First-principles data

intermetallic Ba$_8$RhPt$_2$In (P2/m, monoclinic) by r2SCAN => zz component of the Pt electric-field-gradient tensor in its principal axis system -7.05 ×10²¹ V/m², Pt quadrupolar asymmetry parameter η$_Q$ 0.40
YAuS2 (P63/mmc) by r2SCAN+rVV10 => zz component of the Au electric-field-gradient tensor in its principal axis system -48.5 ×10²¹ V/m², Au quadrupolar asymmetry parameter η$_Q$ 0.00, magnitude of e²qQ/h at the Au site 641 MHz, maximum gold nuclear quadrupole resonance (NQR) frequency 321 MHz
intermetallic Sc$_6$PtAg$_5$ (Immm, orthorhombic) by r2SCAN => zz component of the Pt electric-field-gradient tensor in its principal axis system -3.98 ×10²¹ V/m², Pt quadrupolar asymmetry parameter η$_Q$ 0.43
YbAuSi (Imm2) by r2SCAN => zz component of the Au electric-field-gradient tensor in its principal axis system 35.9 ×10²¹ V/m², Au quadrupolar asymmetry parameter η$_Q$ 0.12, magnitude of e²qQ/h at the Au site 475 MHz, maximum gold nuclear quadrupole resonance (NQR) frequency 238 MHz